Computed values

GGA-PBEsol run on Ta4Nb4MnFe (space group Cmmm, #65), +1.6% uniaxial strain along [010] finished: lowest Γ-point phonon frequency excluding acoustic modes (imaginary reported as negative) = 76.03 cm-1
GGA-PBEsol run on YAgHfS4 (space group Imma, #74) finished: lowest Γ-point phonon frequency excluding acoustic modes (imaginary reported as negative) = 41.90 cm-1, average lattice thermal conductivity at 300 K = 2.214 W/(m·K), orientation-averaged phonon thermal conductivity at 300 K for isotopically pure material = 2.218 W/(m·K)